We ran LAK + Boltzmann transport with a constant relaxation time on hexagonal InTaS2 (indium tantalum sulfide) in P-6m2 (structure optimized with r2SCAN) (remark: the same calculation in r2SCAN missed its lab check on Hall coefficients for a constant mean free path; a component's sign depends on the scattering that is assumed; so anisotropic that a polycrystal's value can lie far from the mean) and found that its ordinary RH at 295 K (H ∥ a, low-field limit, negative if electron-like) is 2.96 ×10⁻¹⁰ m³/C, its RH (ordinary, B → 0, B ∥ c, T = 295 K, negative if electron-like) is 0.290 ×10⁻¹⁰ m³/C and its direction-averaged ordinary low-field Hall coefficient RH at 295 K (negative for electrons) is 2.07 ×10⁻¹⁰ m³/C.

We ran HSE06 + Boltzmann transport with a constant mean free path on Rh3Pb2S2 in R-3m (r2SCAN structure) (remark: the same calculation in r2SCAN missed its lab check) and found that its ordinary RH at 295 K (H ∥ a, low-field limit, negative if electron-like) is -1.72 ×10⁻¹⁰ m³/C, its RH (ordinary, B → 0, B ∥ c, T = 295 K, negative if electron-like) is -2.76 ×10⁻¹⁰ m³/C and its direction-averaged ordinary low-field Hall coefficient RH at 295 K (negative for electrons) is -2.07 ×10⁻¹⁰ m³/C.

When θ-tantalum nitride in P-6m2 is calculated with PBEsol + Boltzmann transport with electron-phonon scattering (remark: the same calculation in r2SCAN missed its lab check on Hall coefficients for a constant mean free path; its Fermi surface is small, so slight doping could change this greatly), the ordinary RH at 295 K (H ∥ a, low-field limit, negative if electron-like) is 345 ×10⁻¹⁰ m³/C, the RH (ordinary, B → 0, B ∥ c, T = 295 K, negative if electron-like) is 301 ×10⁻¹⁰ m³/C, the direction-averaged ordinary low-field Hall coefficient RH at 295 K (negative for electrons) is 330 ×10⁻¹⁰ m³/C and the phonon-limited Hall mobility at 295 K from direction-averaged transport coefficients is 1300 cm² V⁻¹ s⁻¹.

When tetragonal Ca2Cu6P5 (calcium copper phosphide) in I4/mmm (structure optimized with r2SCAN) is calculated with PBEsol + Boltzmann transport with a constant relaxation time (remark: the same calculation in r2SCAN missed its lab check on Hall coefficients for a constant mean free path), the ordinary RH at 295 K (H ∥ a, low-field limit, negative if electron-like) is 5.36 ×10⁻¹⁰ m³/C, the RH (ordinary, B → 0, B ∥ c, T = 295 K, negative if electron-like) is -1.62 ×10⁻¹⁰ m³/C and the direction-averaged ordinary low-field Hall coefficient RH at 295 K (negative for electrons) is 3.03 ×10⁻¹⁰ m³/C.